According to PET-MAD-S 1.6 (machine-learned potential), orthorhombic Sr2IrPtGe6 (Amm2, orthorhombic) has an aggregate shear-wave velocity VS of 2.060 km/s and a Debye temperature from elastic constants of 251.0 K.
At the MACE-MPA-0 (machine-learned potential) level, orthorhombic Mg3Y6CuNi2 (Cmmm, orthorhombic) shows an aggregate shear-wave velocity VS of 2.318 km/s and a Debye temperature from elastic constants of 267.8 K.